Computed values

compound; symmetry; case; expt.; functional; result
monoclinic TlCuFe2Se2S2; C2/m; -; -; DFT-r2SCAN; "D_calc 5.55 g/cm3; ΔE vs. competing phases 72 meV per atom; E_coh 3.73 eV per atom"
monoclinic MgZrTe3; P2_1/m; -; -; r²SCAN+rVV10; "D_calc 5.64 g/cm3; ΔE vs. competing phases 22 meV per atom; E_coh 4.09 eV per atom; density of states at the Fermi level 0.08 per eV per atom"
triclinic Ca2Y2O5; P-1; -; -; DFT-r2SCAN; "D_calc 4.06 g/cm3; ΔE vs. competing phases 106 meV per atom; E_coh 6.43 eV per atom"
orthorhombic YVCo3; Pmmn; -; -; DFT-r2SCAN; "D_calc 6.86 g/cm3; ΔE vs. competing phases 62 meV per atom; E_coh 4.68 eV per atom; density of states at the Fermi level 0.64 per eV per atom"
Ba4Bi2Te; I-42d; -; -; DFT-r2SCAN; "D_calc 6.05 g/cm3; ΔE vs. competing phases -35 meV per atom; E_coh 3.62 eV per atom"
tetragonal Bi2S5; I4; -; -; r²SCAN+rVV10; "D_calc 4.76 g/cm3; ΔE vs. competing phases 86 meV per atom; E_coh 3.16 eV per atom"
tetragonal Zn2GeS4; I-4; -; -; DFT-r2SCAN; "D_calc 3.81 g/cm3; ΔE vs. competing phases 19 meV per atom; E_coh 3.38 eV per atom"
orthorhombic Y2SnSe4; Pnma; -; -; r²SCAN+rVV10; "D_calc 5.28 g/cm3; ΔE vs. competing phases 38 meV per atom; E_coh 4.94 eV per atom"
Ag5Au3Si2; Imma; -; -; DFT-r2SCAN; "D_calc 10.96 g/cm3; ΔE vs. competing phases 26 meV per atom; E_coh 3.42 eV per atom; density of states at the Fermi level 0.23 per eV per atom"
tetragonal Sc2Ir5AlB2; P4/mbm; -; -; DFT-r2SCAN; "D_calc 13.78 g/cm3; ΔE vs. competing phases -77 meV per atom; E_coh 6.97 eV per atom; density of states at the Fermi level 0.09 per eV per atom"
monoclinic Th5Ir2Pt2Cd; P2/m; -; -; DFT-r2SCAN; "D_calc 13.83 g/cm3; ΔE vs. competing phases 47 meV per atom; E_coh 6.60 eV per atom; density of states at the Fermi level 0.76 per eV per atom"
monoclinic Rb7Mn2I11; Cc; -; -; r²SCAN+U+rVV10; "D_calc 3.76 g/cm3; ΔE vs. competing phases 30 meV per atom"
monoclinic SnMo2Se5; P2_1/m; -; -; r²SCAN+rVV10; "D_calc 5.97 g/cm3; ΔE vs. competing phases 177 meV per atom; E_coh 4.13 eV per atom; density of states at the Fermi level 0.23 per eV per atom"
orthorhombic gallium(III) telluride; Cmcm; -; "Ga2Te3 (F-43m): cohesive energy = 3.04 eV per atom (heats of formation); Ga2Te3 (sphalerite, F-43m): density = 5.75 g/cm³"; r²SCAN+rVV10; "D_calc 5.25 g/cm3; E_coh 2.96 eV per atom"
Hf3N; P2/m; -; -; DFT-r2SCAN; "D_calc 13.41 g/cm3; E_coh 6.92 eV per atom; density of states at the Fermi level 0.501 per eV per atom"
triclinic Sn2(PO4)F; P-1; non-spin-polarized; -; r²SCAN+rVV10; "D_calc 4.59 g/cm3; E_coh 4.95 eV per atom"